{"formula": "TiPdP (titanium palladium phosphide)", "sg": "P-62m, No. 189", "xc": "r2SCAN", "ΔE_f [eV/atom]": -0.97}
{"formula": "LiV2F6 (lithium vanadium fluoride)", "sg": "P312, No. 149", "xc": "r²SCAN+U", "ΔE_f [eV/atom]": -3.15}
{"formula": "TlI-type AgCl", "sg": "Cmcm", "xc": "PBE", "ΔE_f [eV/atom]": -0.42, "measured": "AgCl (Fm-3m): formation enthalpy -127 kJ/mol, or -0.6581 eV/atom (298.15 K)"}
{"formula": "Li3ScBi2", "sg": "I-42d", "xc": "r2SCAN", "ΔE_f [eV/atom]": -0.67}